Calculated properties

* RbTlCuAuI4 in C2: PBEsol (remark: doubtful: the cell and its end members may not have kept one structure) formation energy referenced to the I222 phases of RbTlAu2I4 and RbTlCu2I4 -4.757 meV atom⁻¹